At the r2SCAN meta-GGA level, Pt4IrCo4 (C2/m, #12) shows a crystallographic density D_x of 16.50 g/cm^3, an atomization energy per atom of 5.46 eV/atom and a total density of states (TDOS) at E_F of 0.839 per eV per atom.

According to r2SCAN meta-GGA, InScI6 (P-31m, #162) has a crystallographic density D_x of 4.44 g/cm^3, an energy above the lowest-energy combination of other phases of 40 meV/atom and an atomization energy per atom of 2.75 eV/atom.